Calculated properties

Ba2 Bi4 Pd1 Pt1 (space group Amm2, no. 38) was studied in r2SCAN+rVV10, where its C44 equals 22.7 GPa, its C55 equals 17.2 GPa and its C66 equals 20.1 GPa.

Ba1 Cl4 Cu1 Rb1 (space group P21/m, no. 11) was studied in r2SCAN+rVV10, where its Rb 4p orbital occupancy per atom equals 6.0, its normalized first moment of the occupied Rb 4p projected density of states about the VBM equals -10.74 eV, its Ba 5p orbital occupancy per atom equals 6.0, its normalized first moment of the occupied Ba 5p projected density of states about the VBM equals -12.75 eV, its Cu 3d orbital occupancy per atom equals 9.8 and its normalized first moment of the occupied Cu 3d projected density of states about the VBM equals -0.64 eV.